{"compound": "Ta6RhPt5", "space_group": "Immm", "method": "PBEsol", "density of states within about 0.4 eV of the Fermi energy [states/eV per atom]": 0.579}
{"compound": "Ta3HfC3", "space_group": "R3m, No. 160", "system": "Nb_Ta defect (site 3 of 3), 1 in 12", "method": "r²SCAN", "ΔE_sub [eV]": 0.07}
{"compound": "AlCoMn2", "space_group": "P4mm, No. 99", "method": "SevenNet-l3i5 (machine-learned potential)", "E_form [eV atom⁻¹]": -0.24}
{"compound": "Al6Cu3Ni2Co", "space_group": "Cmmm, No. 65", "system": "Va_Al⁰ defect (14-fold site), 24-atom cell, from the pure elements", "method": "PBEsol", "ΔE_f [eV]": 2.19}
{"compound": "AlB2 (aluminum diboride)", "space_group": "P6/mmm, No. 191", "system": "(10-11) surface plane, 6.1 Å film", "method": "HISS", "density of states within about 0.2 eV of the Fermi energy [states/eV per atom]": 0.176}
{"compound": "Cd4ZnS5", "space_group": "I-4", "system": "N substituting for S (next to 4 Cd), 20% N", "method": "HSE06", "computed widest gap in the density of states around E_F [eV]": 1.869, "computed occupied-unoccupied gap [eV]": 0.000}
{"compound": "Cs2BrClF12", "space_group": "R-3, No. 148", "method": "r2SCAN+rVV10", "remark": "doubtful: it includes the strain energy of another functional's geometry", "ΔE_mix vs. R-3 CsClF6 and R-3 CsBrF6 [meV/atom]": 0.644}
{"compound": "Ca5Pb3", "space_group": "P63/mcm", "method": "BEEF-vdW", "density of states within about 0.4 eV of the Fermi energy [states/eV per atom]": 0.677}
{"compound": "Ti3Zr3GeSi2", "space_group": "P-62m, No. 189", "system": "(10-10) surface plane, 12.2 Å film", "method": "PET-OMAD-S (machine-learned potential)", "γ_surf [J m-2]": 2.22}
{"compound": "Au12Ge", "space_group": "Im-3, No. 204", "system": "(001) surface plane, 11.5 Å film", "method": "HSE06", "work function [eV]": 4.94}
{"compound": "rutile-type ruthenium dioxide", "system": "(100) surface plane, 4.5 Å film", "method": "r²SCAN", "γ_surf [J m-2]": 1.78}
{"compound": "ZnCd5S6", "space_group": "R3, No. 146", "system": "Va_S⁰ defect (site 1 of 4), 24-atom cell, from the pure elements", "method": "PET-OMat-S (machine-learned potential)", "ΔE_f [eV]": 2.54}
{"compound": "SiGe", "space_group": "Pmma, No. 51", "measured": "Si0.5Ge0.5 (alloy, amorphous): optical gap = 1.45 eV (film, hydrogenated a-Si,Ge:H, about 50 at.% Ge, glow discharge, Tauc plot)", "method": "WC", "computed widest gap in the density of states around E_F [eV]": 0.326, "computed occupied-unoccupied gap [eV]": 0.326}
{"compound": "Lu5LaN6", "space_group": "C2/m, No. 12", "method": "PET-MAD-S 1.6 (machine-learned potential)", "E_form [eV atom⁻¹]": -1.99}
{"compound": "Al2BiTiO6", "space_group": "R3, No. 146", "system": "Hf_Ti defect, 1 in 4", "method": "HSE06", "density of states within about 0.4 eV of the Fermi energy [states/eV per atom]": 0.006, "total spin magnetic moment of the cell [μB]": 4, "max. atomic spin moment m_s [μB]": 0.782}
{"compound": "YCuMnGe2", "space_group": "I-4m2", "system": "neutral Ge-on-Mn antisite, 25-atom cell", "method": "PBEsol+DMFT", "largest persistent d-electron local moment in the paramagnet [μB]": 2.943, "max. instantaneous d moment [μB]": 3.222}